First-principles data

r²SCAN+rVV10 shifted to the HSE06 gap gives Rb3La3NpSe8 (R-3m) a refractive index perpendicular to the c axis at 589 nm of 2.36 and a real part of the refractive index for E ∥ c at 589 nm of 2.15. r²SCAN+rVV10 gives AgPaCl6 (C2/m) an average Bader charge of Ag of 0.66 e, an average Bader charge of Pa of 2.66 e and an average Bader charge of Cl of -0.55 e. r²SCAN+rVV10 gives MnSbTe2I (C2/m) a mean atoms-in-molecules (AIM) basin volume for Mn of 13.8 Å³, a mean atoms-in-molecules (AIM) basin volume for Sb of 27.6 Å³, a mean atoms-in-molecules (AIM) basin volume for Te of 36.0 Å³ and a mean atoms-in-molecules (AIM) basin volume for I of 44.0 Å³. r²SCAN+rVV10 predicts that ordered Sn0.75Ge0.25Te (P4/mmm) has a localised surface plasmon Q factor (−ε_1/ε_2) for 633 nm light of 0.68, a solar energy absorption of an opaque layer of 28 %, a visible light transmittance of a 10 nm film of 11 %, a hyperbolic bandwidth of 0.00 eV and a mean imaginary part of the interband dielectric function from 800 to 2500 nm of 58. r²SCAN predicts that HfY15O24 (C2) has a net spin moment with SOC of 1.00 μB per formula unit. r²SCAN+rVV10 gives SnCaCl6 (C2/m) a convex hull distance ΔE_hull of 20 meV atom⁻¹, an atomization energy per atom of 3.47 eV atom⁻¹, a density of 2.87 g/cc and a formation energy with SOC of -1.770 eV atom⁻¹. r²SCAN predicts that Ga5Zn12Ca2 (R-3m) has an absorption cross section per particle volume (C_abs/V) for a small sphere immersed in water, 400 to 700 nm of 7.5 μm²/μm³ and an absorption cross section per particle volume (C_abs/V) for a small sphere immersed in water, 700 to 1350 nm of 2.3 μm²/μm³. r²SCAN gives CoPdSi4 (R-3m) (remark: metallic, and in good metals electrons carry most of the heat) an electronic thermal conductivity LσT at 300 K (Wiedemann–Franz) of 60 W m-1 K-1, a K/G of 3.26, a longitudinal sound velocity v_L of 6.51 km/s, a shear wave velocity of 3.04 km/s, an average elastic wave velocity v_m of 3.42 km/s, a Θ_D of 422 K and a κ_L,min of 1.2 W m-1 K-1.